Simulation summary

formula	space group	case	method	result
Pt₃Sc₄	R-3m	-	SevenNet-l3i5 (machine-learned potential)	bulk modulus 83 GPa
PbLaSbO₆	P312	P = 20 GPa	LMBJ	calculated band gap 4.23 eV
Mg₂Sr₂SiGe	P4mm	-2.25% [110] uniaxial strain, lateral dimensions fixed	PET-OMAD-S (machine-learned potential)	energy relative to the unstrained cell 3.602 meV/atom; uniaxial stress, positive in tension -2.111 GPa
Hg2CdTe3	Imm2	on the lattice of Hg2ZnTe3	r2SCAN	mean distance to the nearest neighbour 2.773 Å; mean distance from the Cd site to its 4 nearest neighbours 2.771 Å